Computed values

Q: What does r2SCAN+D3(BJ) give for In3GaTeSe3 (Pm) (-1.5% biaxial strain in the (001) plane)?
A: The V/N is 29 Å³/atom.